Computed values

Within r2SCAN+rVV10, one H2S molecule on free-standing monolayer h-BN with a four-atom hole (one N and its three neighbours) whose 6 rim atoms are replaced by O (in its physisorption well) is found to have a maximum displacement magnitude u_max among sheet atoms of 0.13 Å and a net spin magnetisation of 0.00 μ_B.